First-principles data

At the MVS level, monoclinic C4H4I2HgN2 (C2/c, no. 15) shows a computed band gap of 2.4 eV.

According to HSE06+D3, trigonal W3S2Se2Te2 (P3m1, no. 156) (at a pressure of 1.5 GPa) has a computed band gap of 1.0 eV.

According to HSE06, hexagonal-diamond Ge (P63/mmc, no. 194) (+1.5% shear, axes [0001] and [1-100]) has a computed band gap of 0.3 eV.

According to PBEsol0+SOC, GaAsO3 (R3m) has a computed band gap of 5.4 eV.

According to PBEsol+DMFT, tetragonal BiNiPbF (P4/nmm, no. 129) (under uniaxial strain of -0.75% in the [001] direction) has a computed band gap of 0.0 eV.

According to HSE06@PBE, LiTaSe2 (P63/mmc) (on the lattice of LiTaS2) has a computed band gap of 1.0 eV.

At the HSE06 level, tetragonal Hg3SnSe4 (I-42m, no. 121) shows a computed band gap of 0.7 eV.

At the r2SCAN+rVV10 level, triclinic C10H14N4NiO10 (P-1, no. 2) (at a pressure of 6 GPa) shows a computed band gap of 2.1 eV.

According to HSE06, orthorhombic Ca2GeO4 (Ama2, no. 40) (at the lattice parameters of Sr2GeO4) has a computed band gap of 4.6 eV.

According to PBEsol+SOC, orthorhombic NbZr2B4 (Immm, no. 71) has a computed band gap of 0.0 eV.

At the WC level, orthorhombic PtRhMo2 (Cmmm, no. 65) (+4.5% shear, axes [100] and [010]) shows a computed band gap of 0.0 eV.

According to HSE06, orthorhombic Sn3Y2 (Cmcm, no. 63) has a computed band gap of 0.0 eV.